tetragonal AgCu2PS4 [#121] by r2SCAN meta-GGA -> volume 18.4 Å³ per atom
orthorhombic KNaS [#62] by PET-OMAD-S (machine-learned potential) -> lowest optical phonon at the zone centre (negative if imaginary) -88.50 cm⁻¹
Hf3NbN4 [Pmm2] by SevenNet-0 (machine-learned potential) -> formation energy -1.37 eV per atom
FrCsBr2Cl2 [P-1] by PET-MAD-S 1.6 (machine-learned potential) -> formation energy -1.65 eV per atom
orthorhombic Ga5AlP4Sb2 [#25] by DFT (PBEsol) (remark: without LO-TO splitting) -> highest zone-center phonon 409 cm⁻¹
InAl2Se3 [C2/m] by rVV10 -> formation energy -0.62 eV per atom
rhombohedral CdMg2S2Se [#160], 8 GPa by OFR2 -> calculated band gap 2.06 eV
AlB2-type vanadium diboride, uniaxial [0001] strain of -1.5% by N12 -> lowest optical phonon at the zone centre (negative if imaginary) 505.7 cm⁻¹
Nb5Au [P4/mmm] by DFT-LDA -> density of states within about 0.2 eV of the Fermi level 1.025 states/eV per atom
WTlOBr4 [C2/m], +1.6% biaxial strain in the (100) plane by HSE06 hybrid DFT -> density of states within about 0.2 eV of the Fermi level 0.510 states/eV per atom
cubic MgCdAl4O8 [#216] by vdW-DF3-opt2 -> calculated band gap 3.66 eV
MgScTiCSn [Pmmm] by MACE-MPA-0 (machine-learned potential) -> shear modulus (Hill average) 66.54 GPa, Young's modulus (Hill average) 164.1 GPa, Poisson's ratio (Hill average) 0.233, longitudinal speed of sound in a polycrystal 6.271 km/s, transverse speed of sound in a polycrystal 3.698 km/s, elastic Debye temperature 475.2 K